First-principles data

Within r²SCAN, Th3Sn2N2 (space group C2/m, no. 12) is found to have a magnetic moment of 0.0 μ_B/atom.
Within B3LYP, La7LuAg8O16 (space group R-3m) is found to have a magnetic moment of 0.0 μ_B/atom.
Within HSE, Mg2NCl (magnesium nitride chloride) (space group R-3m, no. 166) is found to have a magnetic moment of 0.0 μ_B/atom.
Within r²SCAN, Ti7W6O30 (space group P3) (remark: the magnetic order is undecided) is found to have a magnetic moment of 0.0 μ_B/atom.
Y3GaN2 (space group P63/mmc, no. 194) was studied in DFT-LDA, where its magnetic moment equals 0.0 μ_B/atom.
CdNi2TeO6 (space group R3) was studied in r²SCAN, where its magnetic moment equals 0.0 μ_B/atom.
CuInGeS4 (space group I-4, no. 82) was studied in r2SCAN+rVV10, where its magnetic moment equals 0.0 μ_B/atom.
Within r²SCAN, Ba3La2O6 (space group P-3m1, no. 164) is found to have a magnetic moment of 0.0 μ_B/atom.
ZrMnFe (space group Cmcm, no. 63) was studied in r²SCAN, where its magnetic moment equals 1.3 μ_B/atom.
Within r²SCAN, SrAg3Sb2 (space group C2/m, no. 12) is found to have a magnetic moment of 0.0 μ_B/atom.
Within r²SCAN, A15 V3Sb (space group Pm-3n, no. 223) is found to have a magnetic moment of 0.0 μ_B/atom.
CaLaAl3O7 (space group P21, no. 4) was studied in r²SCAN, where its magnetic moment equals 0.0 μ_B/atom.